First-principles data

At the r2SCAN+rVV10 level, HfSi (110) (Pnma)/ThTe (110) (Pm-3m) shows a W_sep of 2.11 J/m², a closest atomic contact across the interface of 2.93 angstrom and a contact potential difference Φ(HfSi) − Φ(ThTe) of 1.20 eV. According to r2SCAN+rVV10, PtS2 (0001) (P-3m1)/InP (100) (F-43m) has a W_sep of 0.344 J/m², a closest atomic contact across the interface of 2.82 angstrom and a dipole potential step across the interface of 0.0707 eV. According to r2SCAN+rVV10, NbSi2 (10-10) (P6_222)/TiC (100) (Fm-3m) has a W_sep of 2.62 J/m², a closest atomic contact across the interface of 1.85 angstrom and a contact potential difference Φ(NbSi2) − Φ(TiC) of -1.01 eV. At the r2SCAN+rVV10 level, Na2S (111) (Fm-3m)/GaAs (111)B (F-43m) shows a W_sep of 0.806 J/m², a closest atomic contact across the interface of 2.22 angstrom and a dipole potential step across the interface of -1.86 eV. At the r2SCAN+rVV10 level, Fm-3m GeTe(111) on P3121 Se(10-10) shows a W_sep of 0.335 J/m², a closest atomic contact across the interface of 2.97 angstrom and a dipole potential step across the interface of 0.140 eV. According to r2SCAN+rVV10, P-3m1 MgBr2(0001) on P63mc ZnO(0001)B, fit 2 has a W_sep of 0.389 J/m², a closest atomic contact across the interface of 2.51 angstrom and a dipole potential step across the interface of -0.410 eV. At the r2SCAN+rVV10 level, Tm2O2S (0001) (P-3m1)/SnO2 (100) (P4_2/mnm) shows a W_sep of 1.77 J/m², a closest atomic contact across the interface of 2.05 angstrom and a dipole potential step across the interface of -2.14 eV. At the r2SCAN+rVV10 level, Cu2GeSe3 (010) (Cc)/Si (110) (Fd-3m) shows a W_sep of 2.21 J/m², a closest atomic contact across the interface of 2.23 angstrom and a dipole potential step across the interface of 0.0685 eV. At the r2SCAN+rVV10 level, P-3m1 SrZn2As2(0001) on Fm-3m PbF2(111) shows a W_sep of 0.885 J/m², a closest atomic contact across the interface of 2.09 angstrom and a dipole potential step across the interface of 0.820 eV. According to r2SCAN+rVV10, SrBr2 (001) (P4/n)/Si (100) (Fd-3m) has a W_sep of 0.692 J/m², a closest atomic contact across the interface of 2.48 angstrom and a dipole potential step across the interface of -0.876 eV. At the r2SCAN+rVV10 level, V3B4 (110) (Immm)/Sn (100) (I4_1/amd) shows a W_sep of 2.39 J/m², a closest atomic contact across the interface of 2.36 angstrom and a contact potential difference Φ(V3B4) − Φ(Sn) of 0.739 eV. At the r2SCAN+rVV10 level, NbN (100) (Fm-3m)/HfSe2 (0001) (P-3m1) (remark: this method failed a lab check: work of separation) shows a W_sep of 1.17 J/m².